DFT results

We ran PET-OMat-S (machine-learned potential) on a hcp iridium(10-10) slab (slab thickness = 14.3 Å) and found that its surface energy per unit area is 2.21 J m⁻².
When a Ni₂In₃(0001) slab (space group P-3m1) (slab thickness = 10.6 Å) is calculated with SevenNet-0 (machine-learned potential), the surface energy per unit area is 0.61 J m⁻².
We ran MACE-MPA-0 (machine-learned potential) on a BAlAsSb(11-20) slab (space group R3m) (slab thickness = 7.8 Å) and found that its surface energy per unit area is 0.55 J m⁻².
When the (11-20) surface of NaSn2As2 (space group R-3m) (4.1 Å film) is calculated with r²SCAN+SOC (remark: doubtful: it includes the strain energy of another functional's geometry), the surface energy per unit area is 0.55 J m⁻².
When an epsilon-tantalum nitride(10-11) slab (space group P-62m) (slab thickness = 9.7 Å) is calculated with PBEsol, the surface energy per unit area is 2.71 J m⁻².
When a PtNiSi₂(010) slab (space group Pmc2₁) (slab thickness = 5.8 Å) is calculated with PBEsol, the surface energy per unit area is 2.30 J m⁻².
When a Co₄HfZrSi₄(010) slab (space group C2/m) (slab thickness = 7.4 Å) is calculated with r²SCAN+rVV10 (remark: doubtful: it includes the strain energy of another functional's geometry), the surface energy per unit area is 3.09 J m⁻².
When an alpha-titanium(0001) slab (space group P6₃/mmc) (slab thickness = 7.0 Å) is calculated with PBEsol, the surface energy per unit area is 2.21 J m⁻². In experiments on Ti (P63/mmc), the mean surface energy is 1.7 J/m².
We ran RPBE on the (0001) surface of β-Si3N4 (space group P63/m) (5.9 Å film) (remark: doubtful: it includes the strain energy of another functional's geometry) and found that its surface energy per unit area is 2.35 J m⁻². Experimentally, Si3N4 (phase not stated) has a mean surface energy of 1.8 J/m² (powder, clean, not oxidised).
When an ordered Zr₀.₅Ti₀.₅Si(010) slab (space group P2₁/m) (slab thickness = 3.7 Å) is calculated with PET-MAD-S 1.6 (machine-learned potential), the surface energy per unit area is 1.90 J m⁻².
When an ordered AlP₀.₅As₀.₅(11-20) slab (space group R3m) (slab thickness = 7.9 Å) is calculated with r²SCAN, the surface energy per unit area is 0.92 J m⁻².
When a CdSn₂O₃(100) slab (space group C2/m) (slab thickness = 13.7 Å) is calculated with PBEsol (remark: doubtful: it includes the strain energy of another functional's geometry), the surface energy per unit area is 0.57 J m⁻².
We ran RPBE on a h-BN-type magnesium oxide(10-10) slab (slab thickness = 12.1 Å) (remark: doubtful: it includes the strain energy of another functional's geometry) and found that its surface energy per unit area is 0.94 J m⁻². Experimentally, MgO (Fm-3m) has a mean surface energy of 1 J/m² (298 K, in vacuum or inert gas).
We ran revPBE on the (100) surface of Co2ZrSi2 (space group I4/mmm) (7.4 Å film) (remark: doubtful: it includes the strain energy of another functional's geometry) and found that its surface energy per unit area is 2.44 J m⁻².
When a Mg₅Au(10-10) slab (space group R32) (slab thickness = 4.6 Å) is calculated with LDA (remark: doubtful: it includes the strain energy of another functional's geometry), the surface energy per unit area is 1.03 J m⁻².
When a CuAl2-type iron digermanide(101) slab (slab thickness = 5.6 Å) is calculated with PBEsol (remark: not the ground state), the surface energy per unit area is 1.31 J m⁻².
We ran PBEsol on a HfTiN(100) slab (space group Cmmm) (slab thickness = 13.9 Å) and found that its surface energy per unit area is 2.30 J m⁻².
We ran LDA on the (10-10) facet of ZrN (zirconium nitride) (space group P6₃/mmc) (slab thickness = 5.5 Å) and found that its surface energy per unit area is 2.48 J m⁻².
When the (11-20) surface of MgRuN2 (space group R3m) (4.9 Å film) is calculated with r²SCAN+rVV10 (remark: doubtful: it includes the strain energy of another functional's geometry), the surface energy per unit area is 1.06 J m⁻².
We ran LDA on the (010) surface of IrPtSi2 (space group Pmc21) (12.0 Å film) (remark: doubtful: it includes the strain energy of another functional's geometry) and found that its surface energy per unit area is 2.71 J m⁻².
We ran r²SCAN+SOC on the (001) facet of ThB₁₂ (thorium dodecaboride) (space group Fm-3m) (slab thickness = 7.6 Å) (remark: doubtful: it includes the strain energy of another functional's geometry) and found that its surface energy per unit area is 3.65 J m⁻².
When a Cd₂NF(11-20) slab (space group R-3m) (slab thickness = 6.9 Å) is calculated with RPBE (remark: doubtful: it includes the strain energy of another functional's geometry), the surface energy per unit area is 0.88 J m⁻².
When the (100) surface of SrPd2As2 (space group P4/nmm) (9.0 Å film) is calculated with optB86b-vdW (remark: doubtful: it includes the strain energy of another functional's geometry), the surface energy per unit area is 0.96 J m⁻².
We ran PBEsol on an ordered CdS₀.₅Se₀.₅(11-20) slab (space group R3m) (slab thickness = 4.2 Å) and found that its surface energy per unit area is 0.32 J m⁻².
We ran PBEsol on the (010) surface of PdCdO3 (space group Cc) (21.3 Å film) and found that its surface energy per unit area is 0.52 J m⁻².
When a W₃GeSi₅(010) slab (space group Imm2) (slab thickness = 14.6 Å) is calculated with PET-MAD-S 1.6 (machine-learned potential), the surface energy per unit area is 2.93 J m⁻².
When a hcp yttrium(0001) slab (space group P6₃/mmc) (slab thickness = 11.1 Å) is calculated with LDA (remark: doubtful: it includes the strain energy of another functional's geometry), the surface energy per unit area is 1.24 J m⁻².
We ran optB88-vdW on a C11b tungsten disilicide(110) slab (slab thickness = 9.0 Å) (remark: doubtful: it includes the strain energy of another functional's geometry) and found that its surface energy per unit area is 2.32 J m⁻².
We ran LDA on a wurtzite cadmium telluride(10-10) slab (space group P6₃mc) (slab thickness = 12.1 Å) (remark: doubtful: it includes the strain energy of another functional's geometry) and found that its surface energy per unit area is 0.29 J m⁻².
We ran PET-OMat-S (machine-learned potential) on the (11-20) facet of Hg (mercury) (space group P6/mmm) (slab thickness = 14.0 Å) and found that its surface energy per unit area is 0.05 J m⁻².
When the (100) facet of SnSb (tin antimonide) (space group P4/mmm) (slab thickness = 15.5 Å) is calculated with PW91 (remark: doubtful: it includes the strain energy of another functional's geometry), the surface energy per unit area is 0.34 J m⁻².
We ran LAK on the (100) surface of InAl2AsSb2 (space group I-4m2) (8.6 Å film) (remark: doubtful: it includes the strain energy of another functional's geometry) and found that its surface energy per unit area is 0.56 J m⁻².